Within r²SCAN, InW2N5 in P2/m is found to have a formation energy of -0.27 eV per atom.